r²SCAN gives Cd_Cu in RhNiCuZn (space group F-43m) (sublattice concentration 1/8) a mean density of states in a window of roughly ±0.4 eV centred on EF of 1.108 states/eV per atom. DFT-LDA gives Bi2AsSe (space group R-3m) a mean density of states in a window of roughly ±0.4 eV centred on EF of 0.518 states/eV per atom. HSE gives Bi4SeS (space group P-3m1) a mean density of states in a window of roughly ±0.4 eV centred on EF of 0.396 states/eV per atom. BEEF-vdW gives YZr3N4 (space group Cmmm) a mean density of states in a window of roughly ±0.4 eV centred on EF of 0.295 states/eV per atom. r²SCAN predicts that neutral Mg_Pt (next to 4 Mg and 8 Pt) in MgPt3 (space group Cmmm) (supercell of 32 atoms) has a mean density of states in a window of roughly ±0.4 eV centred on EF of 0.555 states/eV per atom. r2SCAN+SOC predicts that Cd_Ag (4-fold site) in Sr2Ag3ZnAl4 (space group C222) (sublattice concentration 1/9) has a mean density of states in a window of roughly ±0.4 eV centred on EF of 0.427 states/eV per atom. vdW-DF-C09 gives C_B in LaCoBN (space group P4/nmm) (sublattice concentration 1/8) a mean density of states in a window of roughly ±0.4 eV centred on EF of 0.258 states/eV per atom. r²SCAN gives neutral V_Ni (site 4 of 7) in CoPdNi10 (space group Imm2) (supercell of 36 atoms) a mean density of states in a window of roughly ±0.4 eV centred on EF of 1.263 states/eV per atom, a spin polarisation near the Fermi level of -76.46 %, a total magnetization of the cell of 28.13 Bohr magnetons and a largest on-site spin moment of 2.087 Bohr magnetons.